Crystal & Symmetry & Theory & Formation energy from the elements [eV atom⁻¹] \\
\hline
BaPt5Ge2 & Immm, No. 71 & DFT-r2SCAN & -0.62 \\